First-principles data

an interstitial O2 molecule in amorphous Ga-Zn oxide (Ga:Zn = 1:5), at a site beside a void where it rests at charge 0 as a triplet O2 molecule, with O bonded to Zn at 2.29 Å, and O bonded to Zn at 2.44 Å / DFT (r2SCAN) (remark: a learned potential made the glass; not checked against measurements, and a related check on crystals missed; one site in one model; includes a lasting rearrangement of the glass) / effective correlation energy U 0.06 eV
O interstitial in amorphous In-Ga-Zn-O (In:Ga:Zn = 2:3:1), at a site where it rests at charge 0 as a peroxide ion, with O bonded to In at 2.12 Å, In at 2.19 Å, and O bonded to Ga at 2.00 Å, Ga at 2.03 Å / HSE06 (relaxed in HSE06) (remark: a learned potential made the glass; not checked against measurements, and a related check on crystals missed; one site in one model) / effective correlation energy U -0.57 eV
interstitial oxygen in amorphous InGaZnO$_{4}$ quenched at 3 K/ps, peroxide-type site, coordination in charge state 0: O_a (Ga 1.93 Å, Ga 1.94 Å), O_b (In 2.25 Å, Zn 2.38 Å) / DD-PBE0 (remark: a learned potential made the glass; not checked against measurements, and a related check on crystals missed; a single hole may be bound too weakly; one site in one model) / effective correlation energy U -0.58 eV
interstitial O near the interface of amorphous HfO2 on amorphous SiO2, 1.8 Å into the amorphous HfO2 from interface 2, bonded to 4 Hf at charge +2, bonded to 2 Hf + 1 Si at charge -2 / DFT (r2SCAN) (remark: one site in one model; includes a wider rearrangement of the stack; the defect moves or rebonds away from this site; not converged with the cell's size; its depth differs with its charge; the same calculation in HSE06 missed its lab check) / effective correlation energy U (charge -1) -0.62 eV